{"compound": "CaSc2S4", "space_group": "Pnma", "method": "DFT (r2SCAN)", "total magnetic moment per atom [μ_B/atom]": 0.00}
{"compound": "AgZnGaTe3", "space_group": "Cm", "method": "strained cells' levels (r2SCAN, without spin-orbit coupling)", "electron deformation potential [eV]": 5.4}
{"compound": "NaBiTe2", "space_group": "R-3m", "method": "DFT (r2SCAN)", "ΔEf [eV per atom]": -0.65}
{"compound": "Tb-Zn-Al compound Tb4Zn3Al", "space_group": "Pmmm, #47", "method": "DFT (r2SCAN)", "ωp,mid/ωp,max (principal values)": 0.97, "flat-surface solar absorptance [%]": 46, "visible light transmittance of a film 10 nm thick [%]": 22, "LSPR quality factor −ε′/ε″ (λ = 633 nm)": 0.00, "reflectance at 633 nm [%]": 53, "variation of reflectance R with polarisation at 633 nm [points]": 1}
{"compound": "PtSnS", "space_group": "P213", "method": "PBEsol, with HSE06's band energies", "relative contribution of acoustic modes to the resistivity of holes, to the nearest 5% [%]": 5, "τm (holes) [fs]": 65, "hole mobility μh along the most favorable axis, calculated with full matrix elements [cm2/V·s]": 320, "absolute value of the Seebeck coefficient S at p = 10¹⁸ cm⁻³ (p-type, same model) [uV/K]": 480, "hole DOS effective mass from the HSE06 band structure [m_e]": 1.25, "p-type weighted mobility μp(md*/m0)^(3/2) [cm2/V·s]": 450}
{"compound": "Pr2C2H", "space_group": "C2/c, #15", "method": "DFT (r2SCAN)", "phonon-limited resistivity at 300 K along the most conductive direction (r2SCAN, with any spin-orbit correction) [μΩ cm]": 53.84}
{"compound": "orthorhombic yttrium orthocobaltite", "method": "r2SCAN+U", "G-modulus [GPa]": 111, "Young modulus [GPa]": 285}
{"compound": "Ba3OsN3", "space_group": "P63/m", "method": "Meep, on r2SCAN with the gap of HSE06", "WGP ER (λ = 193 nm) [dB]": 23.9, "pass-axis transmittance of the wire grid at 193 nm [%]": 31}
{"compound": "bismuth scandium telluride BiSc3Te2", "space_group": "R-3m, #166", "method": "r2SCAN, from the optical spectrum", "Drude plasma energy ħω_p [eV]": 2.88}
{"compound": "palladium aluminum selenide Pd5AlSe2", "space_group": "I4/mmm, #139", "method": "DFT (r2SCAN)", "density ρ [g/cc]": 8.19, "energy above the lowest-energy combination of other phases [meV per atom]": 23, "cohesive energy of the solid [eV per atom]": 4.14, "DOS at EF [per eV per atom]": 0.46}
{"compound": "ordered In0.875Al0.125As", "space_group": "F-43m, #216", "method": "DFT (r2SCAN)", "r2SCAN-BTE phonon thermal conductivity at 300 K, maximised over all directions [W/m-K]": 16.67, "r2SCAN isotope effect P = (κ_pure − κ_nat)/κ_nat on the lattice thermal conductivity at 300 K [%]": 0.2}
{"compound": "Fe-Ni compound FeNi6", "space_group": "R-3, #148", "method": "DFT (r2SCAN)", "mean atomic volume [A^3/atom]": 10.7}